DFT results

With r²SCAN on r²SCAN+rVV10 geometries, we obtain for a slab model of the monoclinic ZrO2 (010) surface (P21/c, free-standing, 6 cation layers) (with 1 × (3 O replaced by 2 N) on each face per 27 Å² cell) (remark: not checked against measurements) a surface energy per unit area (mean of both faces, relative to the crystal and free NH3 and H2O at 0 K) of 5.00 J/m^2, an energy with respect to the bulk monoclinic (P21/c) phase and isolated NH3 and H2O molecules at 0 K of 1392.4 meV per cation, a formation energy from the clean slab per 2 N substituted for 3 O (NH3 consumed, H2O released, negative if exothermic) of 6.033 eV and an absolute electrostatic potential energy difference between the vacuum regions on either side of the slab of 0.00 eV.
With scalar-relativistic r²SCAN, we obtain for the silicon–lead neutral-atom pair in isolation (lowest electronic state found, classical scattering by the repulsive part of the potential, Pb striking Si at rest, by laboratory energy) (remark: not checked against measurements) a nuclear stopping cross-section S_n(E) at E = 838 eV of 742 eV Å², a nuclear stopping cross-section S_n(E) at E = 2513 eV of 1380 eV Å², a nuclear stopping cross-section S_n(E) at E = 8378 eV of 2460 eV Å² and a nuclear stopping cross-section S_n(E) at E = 25133 eV of 3690 eV Å².
Calculations on an O atom (bonded to 3 Ga; 3.66 Å from the defect) at interstitial H (charge -1; as a hydroxyl; nearest metals Ga at 2.5 Å, In at 2.6 Å, Ga at 2.7 Å, Ga at 3.0 Å and Ga at 3.1 Å) in amorphous ternary oxide containing indium and gallium in a mole ratio of 1 to 5 with DFT-r2SCAN (remark: such values missed their lab check; a learned potential made the glass; metals trap two of the electrons, and in HSE06 such forms are almost never as stable as charge +1) yield a C_Q (e²qQ/h) of ¹⁷O of 4.33 MHz and an asymmetry parameter of the nuclear quadrupole interaction of 0.62.
With DFT-r2SCAN, we obtain for an In atom (with a share of the trapped electrons; neighbours O at 2.13, 2.15 and 2.17 Å; nearest metal Zn at 2.71 Å; 2.02 Å from the defect) at an O vacancy holding one H (charge -1; as H on metal; the missing O was bonded to 2 In, 1 Ga and 1 Zn; nearest metals Zn at 1.8 Å, Ga at 1.9 Å, In at 2.0 Å, In at 2.6 Å and In at 3.8 Å) in amorphous InGaZnO4 of low density (5.24 g/cm³) (remark: not checked against measurements; a learned potential made the glass; it may ionize in a larger cell; metals trap two of the electrons, and in HSE06 such forms are almost never as stable as charge +1; without the cell's charged background, about 0.2 eV higher per unit of positive charge; with the core hole its sign may differ) an initial-state In 1s core-level binding energy shift relative to the In average in the defect-free film of -0.11 eV and an initial-state contribution to the In 1s binding energy shift, referenced to the same atom with no defect present of -0.45 eV.